Relaxed structures from a DFT study of the (20-25)[1-210] symmetric tilt grain boundary in hcp Hf

They can include metastable forms and reference structures, such as a clean host or a free molecule. Learned potentials proposed many of the starting structures, and made any amorphous part.

One form of the boundary (Hf68), relaxed in r2SCAN:
68
Lattice="3.1985 0 0 -1.5992 17.1373 0 0 0 27.9819" pbc="T T T"
Hf 0 11.781 0.133
Hf 0 0.042 0.655
Hf 0 4.594 0.836
Hf 1.599 9.63 1.745
Hf 1.599 13.986 1.684
Hf 1.599 2.331 2.231
Hf 1.599 6.821 2.659
Hf 0 16.32 3.124
Hf 0 11.806 3.329
Hf 0 4.58 3.916
Hf 0 1.421 4.637
Hf 0 8.91 4.585
Hf 1.599 14.205 4.646
Hf 1.599 3.534 6.18
Hf 1.599 6.617 6.18
Hf 1.599 11.24 6.18
Hf 0 16.403 6.18
Hf 0 1.421 7.724
Hf 1.599 14.205 7.714
Hf 0 8.91 7.776
Hf 0 4.58 8.444
Hf 0 11.806 9.031
Hf 0 16.32 9.236
Hf 1.599 6.821 9.701
Hf 1.599 2.331 10.129
Hf 1.599 9.63 10.616
Hf 1.599 13.986 10.677
Hf 0 4.594 11.524
Hf 0 0.042 11.705
Hf 0 11.781 12.228
Hf 0 7.502 12.402
Hf 1.599 2.311 13.158
Hf 0 14.826 13.194
Hf 1.599 9.636 13.949
Hf 1.599 5.356 14.123
Hf 1.599 17.095 14.646
Hf 1.599 12.543 14.827
Hf 0 3.151 15.675
Hf 0 7.507 15.736
Hf 0 14.807 16.222
Hf 0 10.316 16.65
Hf 1.599 0.818 17.115
Hf 1.599 5.331 17.32
Hf 1.599 12.557 17.907
Hf 0 2.933 18.637
Hf 1.599 8.227 18.575
Hf 1.599 15.716 18.628
Hf 1.599 0.734 20.171
Hf 0 5.897 20.171
Hf 0 10.521 20.171
Hf 0 13.603 20.171
Hf 0 2.933 21.705
Hf 1.599 15.716 21.715
Hf 1.599 8.227 21.767
Hf 1.599 12.557 22.435
Hf 1.599 5.331 23.022
Hf 1.599 0.818 23.227
Hf 0 10.316 23.692
Hf 0 14.807 24.12
Hf 0 7.507 24.606
Hf 0 3.151 24.667
Hf 1.599 12.543 25.515
Hf 1.599 17.095 25.696
Hf 1.599 5.356 26.219
Hf 1.599 9.636 26.393
Hf 0 14.826 27.149
Hf 1.599 2.311 27.184
Hf 0 7.502 27.94

One form of the boundary (Hf72), relaxed in r2SCAN:
72
Lattice="3.1985 0 0 -1.5992 17.1373 0 0 0 29.6038" pbc="T T T"
Hf 0 3.775 0.544
Hf 0 8.147 0.569
Hf 1.599 13.414 1.043
Hf 0 0.832 1.387
Hf 1.599 10.33 2.093
Hf 1.599 5.965 2.232
Hf 0 15.685 2.679
Hf 1.599 3.13 3.219
Hf 0 12.618 3.571
Hf 0 8.154 3.78
Hf 0 0.84 4.392
Hf 0 5.248 5.066
Hf 1.599 10.516 5.101
Hf 1.599 14.846 5.108
Hf 1.599 2.939 6.651
Hf 1.599 7.589 6.651
Hf 0 12.696 6.651
Hf 0 16.967 6.651
Hf 0 5.248 8.237
Hf 1.599 10.516 8.201
Hf 1.599 14.846 8.195
Hf 0 0.84 8.911
Hf 0 8.154 9.523
Hf 0 12.618 9.732
Hf 1.599 3.13 10.084
Hf 0 15.685 10.624
Hf 1.599 5.965 11.071
Hf 1.599 10.33 11.21
Hf 0 0.832 11.915
Hf 1.599 13.414 12.26
Hf 0 8.147 12.734
Hf 0 3.775 12.759
Hf 0 15.648 13.645
Hf 0 11.164 13.799
Hf 1.599 5.973 14.305
Hf 1.599 1.489 14.46
Hf 1.599 13.362 15.346
Hf 1.599 8.991 15.371
Hf 0 3.723 15.844
Hf 1.599 16.305 16.189
Hf 0 6.807 16.895
Hf 0 11.173 17.034
Hf 1.599 1.452 17.481
Hf 0 14.008 18.021
Hf 1.599 4.52 18.373
Hf 1.599 8.983 18.581
Hf 1.599 16.298 19.194
Hf 0 2.292 19.91
Hf 0 6.622 19.903
Hf 1.599 11.889 19.868
Hf 1.599 0.17 21.453
Hf 1.599 4.442 21.453
Hf 0 9.548 21.453
Hf 0 14.198 21.453
Hf 0 2.292 22.997
Hf 0 6.622 23.003
Hf 1.599 11.889 23.038
Hf 1.599 16.298 23.713
Hf 1.599 8.983 24.325
Hf 1.599 4.52 24.534
Hf 0 14.008 24.886
Hf 1.599 1.452 25.426
Hf 0 11.173 25.873
Hf 0 6.807 26.012
Hf 1.599 16.305 26.717
Hf 0 3.723 27.062
Hf 1.599 8.991 27.536
Hf 1.599 13.362 27.561
Hf 1.599 1.489 28.447
Hf 1.599 5.973 28.601
Hf 0 11.164 29.107
Hf 0 15.648 29.261

One form of the boundary (Hf68), relaxed in r2SCAN:
68
Lattice="3.1985 0 0 -1.5992 17.1373 0 0 0 27.8904" pbc="T T T"
Hf 0 14.788 0.309
Hf 0 7.477 0.717
Hf 0 3.063 0.787
Hf 1.599 12.515 1.678
Hf 1.599 17.086 1.827
Hf 1.599 5.306 2.301
Hf 1.599 9.613 2.532
Hf 1.599 2.282 3.293
Hf 0 14.788 3.346
Hf 0 7.451 4.027
Hf 0 11.779 4.265
Hf 1.599 17.1 4.835
Hf 0 4.569 4.914
Hf 1.599 9.569 5.799
Hf 1.599 14.041 5.937
Hf 1.599 2.319 6.301
Hf 1.599 6.803 6.768
Hf 0 11.672 7.313
Hf 0 16.409 7.255
Hf 0 4.593 8
Hf 0 1.535 8.741
Hf 0 8.857 8.677
Hf 0 13.809 9.109
Hf 1.599 3.597 10.296
Hf 1.599 6.637 10.28
Hf 1.599 11.333 10.271
Hf 0 16.533 10.281
Hf 1.599 14.164 11.685
Hf 0 1.46 11.834
Hf 0 8.913 11.849
Hf 0 4.601 12.564
Hf 0 11.848 13.054
Hf 0 16.395 13.323
Hf 1.599 6.847 13.778
Hf 1.599 2.35 14.254
Hf 1.599 9.66 14.662
Hf 1.599 14.075 14.733
Hf 0 4.623 15.623
Hf 0 0.052 15.772
Hf 0 11.831 16.246
Hf 0 7.525 16.477
Hf 0 14.856 17.238
Hf 1.599 2.349 17.291
Hf 1.599 9.686 17.972
Hf 1.599 5.359 18.21
Hf 0 0.037 18.78
Hf 1.599 12.568 18.859
Hf 0 7.568 19.744
Hf 0 3.096 19.882
Hf 0 14.818 20.246
Hf 0 10.335 20.713
Hf 1.599 0.729 21.2
Hf 1.599 5.465 21.258
Hf 1.599 12.544 21.945
Hf 1.599 8.28 22.623
Hf 1.599 15.602 22.686
Hf 1.599 3.328 23.054
Hf 1.599 0.605 24.226
Hf 0 5.805 24.216
Hf 0 10.5 24.225
Hf 0 13.54 24.241
Hf 0 2.973 25.63
Hf 1.599 8.224 25.794
Hf 1.599 15.677 25.779
Hf 1.599 12.537 26.509
Hf 1.599 5.29 26.999
Hf 1.599 0.743 27.268
Hf 0 10.29 27.723

The cleaved cell (Hf72, net moment 0.1 μB), relaxed in r2SCAN:
72
Lattice="3.1985 0 0 -1.5992 17.1373 0 0 0 42.6038" pbc="T T F"
Hf 1.601 14.666 7.049
Hf 1.601 10.55 7.193
Hf 0.002 5.174 7.814
Hf 0.002 0.631 7.881
Hf 0.002 8.294 8.643
Hf 0.002 12.647 8.642
Hf 1.601 2.997 9.249
Hf 0.002 15.636 9.424
Hf 1.601 6.001 10.193
Hf 1.601 10.352 10.212
Hf 0.002 0.736 10.916
Hf 1.601 13.424 11.214
Hf 0.002 3.754 11.831
Hf 0.002 8.236 11.823
Hf 0.002 15.649 12.588
Hf 0.002 11.208 12.831
Hf 1.601 5.996 13.364
Hf 1.601 1.475 13.464
Hf 1.601 13.391 14.34
Hf 1.601 9.039 14.424
Hf 0.002 3.717 14.879
Hf 1.601 16.324 15.171
Hf 0.002 6.831 15.927
Hf 0.002 11.217 16.069
Hf 1.601 1.45 16.502
Hf 0.002 14.042 17.032
Hf 1.601 4.541 17.397
Hf 1.601 9.02 17.618
Hf 1.601 16.317 18.208
Hf 0.002 2.313 18.926
Hf 0.002 6.645 18.928
Hf 1.601 11.929 18.896
Hf 1.601 0.196 20.473
Hf 1.601 4.462 20.471
Hf 0.002 9.586 20.476
Hf 0.002 14.232 20.478
Hf 0.002 2.313 22.015
Hf 0.002 6.652 22.017
Hf 1.601 11.93 22.073
Hf 1.601 16.308 22.733
Hf 1.601 9.02 23.344
Hf 1.601 4.544 23.542
Hf 0.002 14.038 23.946
Hf 1.601 1.441 24.434
Hf 0.002 11.213 24.899
Hf 0.002 6.841 25.016
Hf 1.601 16.307 25.769
Hf 0.002 3.714 26.049
Hf 1.601 9.04 26.545
Hf 1.601 13.382 26.629
Hf 1.601 1.469 27.465
Hf 1.601 6 27.579
Hf 0.002 11.2 28.176
Hf 0.002 15.617 28.349
Hf 0.002 3.753 29.085
Hf 0.002 8.242 29.15
Hf 1.601 13.41 29.799
Hf 0.002 0.753 30.031
Hf 1.601 6.003 30.692
Hf 1.601 10.445 30.782
Hf 0.002 15.658 31.426
Hf 1.601 2.981 31.635
Hf 0.002 8.215 32.377
Hf 0.002 12.578 32.407
Hf 0.002 0.765 33.177
Hf 0.002 5.227 33.257
Hf 1.601 10.497 33.949
Hf 1.601 14.892 34.001
Hf 1.601 2.911 34.698
Hf 1.601 7.353 34.746
Hf 0.002 12.756 35.412
Hf 0.002 16.957 35.555

The cleaved cell (Hf72, net moment 0.5 μB), relaxed in r2SCAN:
72
Lattice="3.1985 0 0 -1.5992 17.1373 0 0 0 42.6038" pbc="T T F"
Hf 1.601 14.617 6.744
Hf 1.601 10.666 6.859
Hf 0.002 0.558 7.512
Hf 0.002 8.432 8.296
Hf 0.002 12.674 8.37
Hf 1.601 2.873 8.881
Hf 0.002 15.63 9.12
Hf 1.601 6.042 9.865
Hf 1.601 10.409 9.899
Hf 0.002 0.785 10.524
Hf 1.601 13.433 10.913
Hf 0.002 3.792 11.385
Hf 0.002 8.168 11.356
Hf 0.002 15.665 12.254
Hf 0.002 11.217 12.519
Hf 1.601 5.987 12.958
Hf 1.601 1.487 13.078
Hf 1.601 13.403 14.018
Hf 1.601 9.043 14.065
Hf 0.002 3.73 14.481
Hf 1.601 16.34 14.812
Hf 0.002 6.823 15.547
Hf 0.002 11.199 15.703
Hf 1.601 1.471 16.119
Hf 0.002 14.038 16.694
Hf 1.601 4.541 17.015
Hf 1.601 9.004 17.246
Hf 1.601 16.329 17.836
Hf 1.601 11.919 18.533
Hf 0.002 2.31 18.552
Hf 0.002 6.639 18.557
Hf 1.601 0.191 20.104
Hf 1.601 4.455 20.098
Hf 0.002 9.576 20.115
Hf 0.002 14.224 20.108
Hf 0.002 2.309 21.644
Hf 0.002 6.644 21.648
Hf 1.601 11.919 21.704
Hf 1.601 16.3 22.362
Hf 1.601 9.011 22.979
Hf 1.601 4.535 23.171
Hf 0.002 14.032 23.583
Hf 1.601 1.434 24.062
Hf 0.002 11.205 24.528
Hf 0.002 6.832 24.649
Hf 1.601 16.299 25.397
Hf 0.002 3.708 25.676
Hf 1.601 9.032 26.18
Hf 1.601 13.368 26.266
Hf 1.601 1.459 27.092
Hf 1.601 5.997 27.205
Hf 0.002 11.187 27.807
Hf 0.002 15.609 27.978
Hf 0.002 3.744 28.716
Hf 0.002 8.228 28.791
Hf 1.601 13.402 29.424
Hf 0.002 0.731 29.646
Hf 1.601 5.994 30.323
Hf 1.601 10.424 30.444
Hf 0.002 15.638 31.057
Hf 1.601 2.987 31.256
Hf 0.002 8.235 31.986
Hf 0.002 12.593 32.036
Hf 0.002 0.72 32.795
Hf 0.002 5.163 32.882
Hf 1.601 10.523 33.563
Hf 1.601 14.89 33.64
Hf 1.601 2.997 34.35
Hf 1.601 7.379 34.523
Hf 0.002 12.755 35.046
Hf 0.002 16.98 35.167
Hf 0.002 5.167 35.86
